DFT results

Crystal; Symmetry; Case; Method; Work function Φ [eV]
CaNi2O3(O2); Pmmn; (001) surface, ending in 2 O over Ca and O; r²SCAN; 6.08
LaPdO3; Pnma; (001) surface, ending in 2 O over O; r²SCAN; 5.25
NiRh4Al3(100) surface; P4/mmm; outermost layer NiRh2Al, subsurface Rh2Al2; r²SCAN; 4.81
ScFe2(111) surface; Fd-3m; outermost layer half a plane of Fe, subsurface Sc; r²SCAN; 3.14
CoPd7(101) surface; I4/mmm; outermost layer Pd, subsurface Pd, Pd, Pd, Pd and Co; r²SCAN; 4.88
YZr4N4(100) surface; I4/m; outermost layer Y, subsurface ZrN; r²SCAN; 2.57
Ca2Pt2Ge(11-1) surface; C2/c; outermost layer CaGe, subsurface Pt; r²SCAN; 3.06
TlCrTe2; P-3m1; (0001) surface, ending in half a plane of Tl over Te; r2SCAN+rVV10; 3.39
Ti4GeSi7(110) surface; P-1; outermost layer TiGe, subsurface Si; r²SCAN; 4.47
Hf5Al2C3(0001) surface; R-3m; outermost layer Al, subsurface Hf and C; r²SCAN; 4.21
Cu2MgSnTe4(110) surface; P-42m; outermost layer Cu2Te2, subsurface MgSnTe2; r2SCAN+rVV10; 5.33
Cr2TiTe4; C2/m; (20-1) surface, ending in Te over Cr; r2SCAN+rVV10; 4.70
ZrNb5C5(101) surface; C2/m; outermost layer ZrNb5C5, subsurface ZrNb5C5; r²SCAN; 3.69
TaPtAl(110) surface; F-43m; outermost layer TaPtAl, subsurface TaPtAl; r²SCAN; 4.38
Chevrel-phase Mo3S4(10-11) surface; -; outermost layer S, subsurface MoS; r²SCAN; 5.26
YFe2B2(001) surface; I4/mmm; outermost layer B, subsurface 2 Fe; r²SCAN; 5.47
WCoP(001) surface; Pnma; outermost layer W, subsurface P; r²SCAN; 4.34
Ba8IrPt2Au(110) surface; Cmmm; outermost layer 2 Ba, subsurface IrAu; r²SCAN; 2.11
SrFe2As2(103) surface; I4/mmm; outermost layer Fe, subsurface As; r²SCAN; 3.78
Zr2CuSb3(100) surface; P-4m2; outermost layer ZrSb2, subsurface ZrCuSb; r²SCAN; 4.08
CaMg2Ni9(10-11) surface; R-3m; outermost layer Ni, subsurface Mg; r²SCAN; 3.94
BiPtTe(110) surface; P213; outermost layer half a plane of Te, subsurface BiPt2Te; r2SCAN+rVV10; 4.83
ZrOsGe; P-62m; (0001) surface, ending in Zr3Ge over Os3Ge2; r²SCAN; 3.77
Sc2Mn3Ru; C2/m; (20-1) surface, ending in Mn2Ru over Sc; r²SCAN; 4.18
TiRu3O8(110) surface; Immm; outermost layer half a plane of Ti, subsurface O; r²SCAN; 3.59
Ru3Sn7; Im-3m; (100) surface, ending in half a plane of Sn over RuSn4; r²SCAN; 4.37
D022 VPd3(001) surface; I4/mmm; outermost layer half a plane of Pd, subsurface VPd; r²SCAN; 4.48
Mn13Si3(100) surface; P4mm; outermost layer 4 Mn, subsurface Mn3Si; r²SCAN; 3.93
BiInTaO6(001) surface; P42nm; outermost layer BiO2, subsurface TaO2; r²SCAN; 5.25
Sc3CuO; Cmcm; (001) surface, ending in ScCu over Sc; r²SCAN; 3.50
La2Al2Ge3; C2/m; (10-1) surface, ending in Ge over Al; r²SCAN; 3.37
UPdSb(10-10) surface; P63/mmc; outermost layer half a plane of U, subsurface PdSb; r²SCAN; 2.53